[PET-OMat-S (machine-learned potential)] rhombohedral TlBiS2 [R3m]: elastic constant C44 = 11.30 GPa, Hill-averaged Poisson ratio = 0.312, longitudinal sound velocity v_l (polycrystalline) = 2.725 km/s, aggregate shear-wave velocity V_S = 1.425 km/s, Debye temperature from elastic constants = 156.1 K
[PET-OMAD-S (machine-learned potential)] In3Ga4BAs8 [P3m1]: elastic constant C44 = 26.92 GPa, Hill-averaged Poisson ratio = 0.289, Vickers hardness (empirical model) = 4.615 GPa, longitudinal sound velocity v_l (polycrystalline) = 4.361 km/s, aggregate shear-wave velocity V_S = 2.374 km/s, Debye temperature from elastic constants = 274.9 K
[PET-MAD-S 1.6 (machine-learned potential)] trigonal BaPb2Te3 [P-3m1]: elastic constant C44 = 32.75 GPa, Hill-averaged Poisson ratio = 0.266, longitudinal sound velocity v_l (polycrystalline) = 3.040 km/s, aggregate shear-wave velocity V_S = 1.718 km/s, Debye temperature from elastic constants = 169.7 K
[DFT-PBEsol] rhombohedral CaGdPTe [R3m]: elastic constant C44 = 44.96 GPa, maximum spin magnetic moment on a single atom = 6.946 μB, Hill-averaged Poisson ratio = 0.233, longitudinal sound velocity v_l (polycrystalline) = 4.421 km/s, aggregate shear-wave velocity V_S = 2.607 km/s, Debye temperature from elastic constants = 287.7 K
[Stillinger-Weber (force field)] trigonal CdHgZn4Se6 [P3m1]: elastic constant C44 = 21.68 GPa, Hill-averaged Poisson ratio = 0.308, longitudinal sound velocity v_l (polycrystalline) = 4.051 km/s, aggregate shear-wave velocity V_S = 2.132 km/s, Debye temperature from elastic constants = 244.8 K
[MACE-MPA-0 (machine-learned potential)] TiNi6As [P4/mmm]: elastic constant C44 = 83.24 GPa, Hill-averaged Poisson ratio = 0.313, longitudinal sound velocity v_l (polycrystalline) = 5.854 km/s, aggregate shear-wave velocity V_S = 3.053 km/s, Debye temperature from elastic constants = 448.2 K
[MACE-MPA-0 (machine-learned potential)] CdSc2CSn [P4/mmm]: elastic constant C44 = 55.86 GPa, Hill-averaged Poisson ratio = 0.225, longitudinal sound velocity v_l (polycrystalline) = 5.106 km/s, aggregate shear-wave velocity V_S = 3.041 km/s, Debye temperature from elastic constants = 379.0 K
[SevenNet-0 (machine-learned potential)] rhombohedral CdGa2O4 [R3m]: elastic constant C44 = 24.36 GPa, Hill-averaged Poisson ratio = 0.402, longitudinal sound velocity v_l (polycrystalline) = 5.627 km/s, aggregate shear-wave velocity V_S = 2.276 km/s, Debye temperature from elastic constants = 335.2 K
[PET-OMAD-S (machine-learned potential)] LiInGa4Se8 [P-42m]: elastic constant C44 = 16.72 GPa, Hill-averaged Poisson ratio = 0.275, longitudinal sound velocity v_l (polycrystalline) = 3.343 km/s, aggregate shear-wave velocity V_S = 1.863 km/s, Debye temperature from elastic constants = 212.4 K
[PET-OMat-S (machine-learned potential)] Ru8Ga [I4/mmm], on the lattice of Cu8Ga: elastic constant C44 = 297.0 GPa, Hill-averaged Poisson ratio = 0.316, longitudinal sound velocity v_l (polycrystalline) = 7.818 km/s, aggregate shear-wave velocity V_S = 4.053 km/s, Debye temperature from elastic constants = 587.6 K
[DFT-PBEsol] BaFeSb2O6 [R3]: elastic constant C44 = 27.37 GPa, maximum spin magnetic moment on a single atom = 3.662 μB, Hill-averaged Poisson ratio = 0.374
[MACE-MPA-0 (machine-learned potential)] tetragonal ordered Si0.5Ge0.5O2 [I-4]: elastic constant C44 = 21.60 GPa, Hill-averaged Poisson ratio = 0.151, longitudinal sound velocity v_l (polycrystalline) = 4.653 km/s, aggregate shear-wave velocity V_S = 2.983 km/s, Debye temperature from elastic constants = 385.0 K
[PET-OMat-S (machine-learned potential)] LuPt5As [P4/mmm]: elastic constant C44 = 61.04 GPa, Hill-averaged Poisson ratio = 0.342, longitudinal sound velocity v_l (polycrystalline) = 3.921 km/s, aggregate shear-wave velocity V_S = 1.922 km/s, Debye temperature from elastic constants = 249.9 K
[EAM (force field)] tetragonal PtNi2CuCo4 [P4mm]: elastic constant C44 = 100.3 GPa, Hill-averaged Poisson ratio = 0.340, longitudinal sound velocity v_l (polycrystalline) = 4.820 km/s, aggregate shear-wave velocity V_S = 2.376 km/s, Debye temperature from elastic constants = 351.1 K
[MACE-MPA-0 (machine-learned potential)] trigonal Ba3ZnTaNbO9 [P3m1]: elastic constant C44 = 48.03 GPa, Hill-averaged Poisson ratio = 0.304, longitudinal sound velocity v_l (polycrystalline) = 5.463 km/s, aggregate shear-wave velocity V_S = 2.899 km/s, Debye temperature from elastic constants = 397.4 K
[PET-MAD-S 1.6+D3(BJ) (machine-learned potential)] Cd4MgS5 [I-4m2]: elastic constant C44 = 23.72 GPa, Hill-averaged Poisson ratio = 0.387, longitudinal sound velocity v_l (polycrystalline) = 4.353 km/s, aggregate shear-wave velocity V_S = 1.872 km/s, Debye temperature from elastic constants = 217.0 K
[EAM (force field)] MgTi3Fe8 [R3m]: elastic constant C44 = 75.70 GPa, Hill-averaged Poisson ratio = 0.301, longitudinal sound velocity v_l (polycrystalline) = 6.711 km/s, aggregate shear-wave velocity V_S = 3.580 km/s, Debye temperature from elastic constants = 498.1 K
[PET-OMat-S+D3(BJ) (machine-learned potential)] hexagonal BCl3 [P6_3/m], P = 8 GPa: elastic constant C44 = 11.16 GPa, Hill-averaged Poisson ratio = 0.309
[MACE-MPA-0 (machine-learned potential)] tetragonal NbRuCu [I4mm]: elastic constant C44 = 82.93 GPa, Hill-averaged Poisson ratio = 0.333
[rigid-ion Morse (force field)] rhombohedral Zn3Al2O6 [R3m]: elastic constant C44 = 45.67 GPa, Hill-averaged Poisson ratio = 0.405, longitudinal sound velocity v_l (polycrystalline) = 7.028 km/s, aggregate shear-wave velocity V_S = 2.808 km/s, Debye temperature from elastic constants = 435.0 K
[SevenNet-l3i5+D3(BJ) (machine-learned potential)] rhombohedral Y2SSe2 [R3m]: elastic constant C44 = 9.13 GPa, Hill-averaged Poisson ratio = 0.319
[MACE-MPA-0 (machine-learned potential)] tetragonal Gd2CoAl4Pb2 [I4/mmm]: elastic constant C44 = 33.26 GPa, Hill-averaged Poisson ratio = 0.250, longitudinal sound velocity v_l (polycrystalline) = 4.207 km/s, aggregate shear-wave velocity V_S = 2.428 km/s, Debye temperature from elastic constants = 289.3 K
[PET-MAD-S 1.6 (machine-learned potential)] hexagonal RbKNaBi [P6_3mc]: elastic constant C44 = 7.98 GPa, Hill-averaged Poisson ratio = 0.131, longitudinal sound velocity v_l (polycrystalline) = 2.452 km/s, aggregate shear-wave velocity V_S = 1.598 km/s, Debye temperature from elastic constants = 150.0 K
[PET-OMat-S (machine-learned potential)] trigonal NiCo2Pd [P3m1]: elastic constant C44 = 64.76 GPa, Hill-averaged Poisson ratio = 0.308, longitudinal sound velocity v_l (polycrystalline) = 5.493 km/s, aggregate shear-wave velocity V_S = 2.894 km/s, Debye temperature from elastic constants = 419.3 K
[PET-OMat-S (machine-learned potential)] tetragonal Y3PdLi2 [P4/mmm]: elastic constant C44 = 23.43 GPa, Hill-averaged Poisson ratio = 0.324, longitudinal sound velocity v_l (polycrystalline) = 3.776 km/s, aggregate shear-wave velocity V_S = 1.928 km/s, Debye temperature from elastic constants = 222.5 K
[rev-vdW-DF2] cubic ZrPd3 [Pm-3m]: elastic constant C44 = 100.7 GPa, Hill-averaged Poisson ratio = 0.301, longitudinal sound velocity v_l (polycrystalline) = 5.304 km/s, aggregate shear-wave velocity V_S = 2.831 km/s, Debye temperature from elastic constants = 373.1 K
[SevenNet-0 (machine-learned potential)] tetragonal Ba2CuCl6 [I4/mmm]: elastic constant C44 = 4.40 GPa, Hill-averaged Poisson ratio = 0.386, longitudinal sound velocity v_l (polycrystalline) = 3.317 km/s, aggregate shear-wave velocity V_S = 1.429 km/s, Debye temperature from elastic constants = 162.8 K
[PET-OMat-S (machine-learned potential)] rhombohedral In5N3As2 [R3m]: elastic constant C44 = 26.38 GPa, Hill-averaged Poisson ratio = 0.340, Vickers hardness (empirical model) = 3.975 GPa, longitudinal sound velocity v_l (polycrystalline) = 4.213 km/s, aggregate shear-wave velocity V_S = 2.075 km/s, Debye temperature from elastic constants = 252.2 K
[PET-OMAD-S (machine-learned potential)] tetragonal RbAgHgSe2 [I-4m2]: elastic constant C44 = 5.63 GPa, Hill-averaged Poisson ratio = 0.343, longitudinal sound velocity v_l (polycrystalline) = 2.369 km/s, aggregate shear-wave velocity V_S = 1.158 km/s, Debye temperature from elastic constants = 130.1 K
[MACE-MPA-0 (machine-learned potential)] tetragonal YOs2Ge2 [I4/mmm]: elastic constant C44 = 50.41 GPa, Hill-averaged Poisson ratio = 0.326, longitudinal sound velocity v_l (polycrystalline) = 4.490 km/s, aggregate shear-wave velocity V_S = 2.280 km/s, Debye temperature from elastic constants = 289.3 K
[r2SCAN+rVV10] trigonal Li2ReBr6 [P-31m] (remark: not the ground state): elastic constant C44 = 3.70 GPa, maximum spin magnetic moment on a single atom = 2.199 μB, Hill-averaged Poisson ratio = 0.267
[SevenNet-l3i5 (machine-learned potential)] tetragonal Ba2TiNbO6 [P4/mmm]: elastic constant C44 = 82.52 GPa, Hill-averaged Poisson ratio = 0.274, longitudinal sound velocity v_l (polycrystalline) = 6.574 km/s, aggregate shear-wave velocity V_S = 3.670 km/s, Debye temperature from elastic constants = 507.5 K